{"formula": "platinum rhodium selenide PtRh2Se5", "sg": "P-1", "xc": "r2SCAN+rVV10", "E_f [eV atom⁻¹]": -0.43}
{"formula": "BiMoS3", "sg": "P63mc", "xc": "r2SCAN+rVV10", "E_f [eV atom⁻¹]": -0.46}
{"formula": "Fe5B2P", "sg": "I4/mcm", "xc": "r2SCAN with spin-orbit coupling in second variation", "r2SCAN orbital moment on the atom with the largest magnetic moment [Bohr magnetons]": 0.041}
{"formula": "ScFeAl intermetallic", "sg": "Imma", "xc": "DFT-PBEsol", "D_calc [g/cm3]": 4.62, "DOS at E_F [per eV per atom]": 0.86}
{"formula": "TiCN2", "sg": "R-3m", "xc": "DFT (r2SCAN)", "net spin moment [μB/atom]": 0.00}
{"formula": "copper mercury beryllium oxide Cu2HgBe2O6", "sg": "P1", "xc": "r2SCAN+rVV10", "mean atomic volume [Å3/atom]": 9.8}
{"formula": "CrV2CN2", "sg": "P3m1", "xc": "DFT (r2SCAN)", "K_0 [GPa]": 355}
{"formula": "CoTeO4", "sg": "I41md", "xc": "r2SCAN+U", "mean atomic volume [Å3/atom]": 11.2}
{"formula": "vanadium copper silicide VCuSi", "sg": "C2/c", "xc": "DFT (r2SCAN)", "remark": "the magnetic order is undecided", "net spin moment [μB/atom]": 0.06}
{"formula": "copper nickel platinum oxide CuNi2PtO5", "sg": "Cmcm", "xc": "r2SCAN+U", "E_f [eV atom⁻¹]": -0.80}
{"formula": "InZr3N5", "sg": "Cmcm", "xc": "r2SCAN+rVV10", "D_calc [g/cm3]": 6.87, "energy relative to the most stable decomposition products [meV/atom]": 81, "atomisation energy per atom [eV atom⁻¹]": 6.36}
{"formula": "MnFe2Pd", "sg": "Immm", "xc": "DFT (r2SCAN)", "maximum local magnetic moment [Bohr magnetons]": 3.76, "saturation magnetization [T]": 2.16, "modulus of the electron spin polarization P(E_F) [%]": 32}